| Crystal | Symmetry | Method | Result |
|---|---|---|---|
| Eu1 Nb1 O3 | Pm-3m, cubic | r2SCAN meta-GGA | largest local moment 6.84 μ_B; spontaneous magnetization 1.23 T; absolute DOS spin polarization at E_F 11 %; energy of the lowest non-ferromagnetic order relative to the ferromagnetic state 2 meV per magnetic atom |
| NaMn4P3 | I4mm | r2SCAN meta-GGA | total magnetic moment per atom 0.0 μ_B/atom |
| Be2 F6 Mn1 | I-42m, tetragonal | r²SCAN+U | theoretical density 1.61 g/cm^3; energy above the convex hull of competing phases 84 meV atom⁻¹ |
| Gd2 H4 Lu1 Si2 | Cmmm, orthorhombic | r2SCAN meta-GGA | cell volume per atom 14 A^3/atom |